DFT results

1. Ti3CrC4 in P63/mmc, no. 194: r²SCAN crystallographic density Dx 5.26 g/cc, cohesion energy 6.72 eV per atom, DOS at the Fermi level 0.079 per eV per atom